Computed values

Crystal	Space group	Theory	Remark	Enthalpy of mixing ΔH_mix from the Pm-3m end members Ca3NSb and Ba3NSb [meV atom⁻¹]
tetragonal BaCa2NSb	P4/mmm	DFT (PBE)	doubtful: the cell and its end members may not have kept one structure	84.61